{"formula": "a-GaZnO (Ga:Zn = 1:2)", "case": "Zn atom (with a share of the trapped electrons; neighbours O at 2.02, 2.06 and 2.10 Å; nearest metal Ga at 2.44 Å; 3.83 Å from the defect) at interstitial H (charge -1; as a hydroxyl; nearest metals Ga at 2.3 Å, Ga at 2.5 Å, Ga at 2.5 Å, Zn at 3.0 Å and Zn at 3.5 Å)", "xc": "r²SCAN ΔSCF", "remark": "not checked against measurements; a learned potential made the glass; metals trap two of the electrons, and in HSE06 such forms are almost never as stable as charge +1; without the cell's charged background, about 0.2 eV higher per unit of positive charge", "Zn 2p core-level binding energy shift relative to the Zn average in the defect-free film [eV]": -0.32}
{"formula": "a-InZnO (In:Zn = 1:3)", "case": "Zn atom (neighbours O at 1.94, 1.96 and 1.97 Å; H at 1.69 Å; nearest metal Zn at 2.66 Å; 1.69 Å from the defect) at an O vacancy holding two H (charge 0; as two H on metals; the missing O was bonded to 1 In and 3 Zn; nearest metals In at 2.0 Å, Zn at 2.1 Å, Zn at 2.1 Å, Zn at 2.3 Å and In at 3.3 Å)", "xc": "r²SCAN ΔSCF", "remark": "not checked against measurements; a learned potential made the glass", "Zn 2p core-level binding energy shift relative to the Zn average in the defect-free film [eV]": -0.27}
{"formula": "a-InZnO (In:Zn = 1:2)", "case": "Zn atom (neighbours O at 1.94, 1.97 and 1.98 Å; H at 1.66 Å; nearest metal Zn at 2.86 Å; 1.66 Å from the defect) at an O vacancy holding one H (charge -1; as H on metal; the missing O was bonded to 2 In and 2 Zn; nearest metals Zn at 1.9 Å, In at 2.1 Å, Zn at 2.4 Å, In at 2.5 Å and Zn at 2.9 Å)", "xc": "HSE06 ΔSCF on r²SCAN geometries", "remark": "not checked against measurements; a learned potential made the glass; it may ionize in a larger cell; metals trap two of the electrons, and in HSE06 such forms are almost never as stable as charge +1; includes a lasting rearrangement of the glass; without the cell's charged background, about 0.2 eV higher per unit of positive charge", "Zn 2p core-level binding energy shift relative to the Zn average in the defect-free film [eV]": 0.26}
{"formula": "amorphous Al2O3 on amorphous InGaZnO4", "case": "Zn atom (bonded to 4 O at 1.94 to 2.05 Å; 2.9 Å from the defect's centre; 0.3 Å into the amorphous InGaZnO4 from the interface) at C on O's site with added H (charge +7; 2.8 Å into the amorphous InGaZnO4 from the interface) in a stack", "xc": "PBEsol ΔSCF on HSE06 geometries", "remark": "atoms' shifts narrowly missed their lab check; one small model of the interface; includes a wider rearrangement of the stack; an unsure alignment; atoms move off their sites", "Zn 2p core-level shift with respect to the mean binding energy in the interior of a-InGaZnO4 without the defect [eV]": 1.86, "initial-state Zn 2p CLS vs. the mean line of the defect-free a-InGaZnO4 interior [eV]": 1.67, "core-hole screening part of the zinc 2p XPS peak shift from the mean position inside the defect-free amorphous InGaZnO4 layer [eV]": 0.19}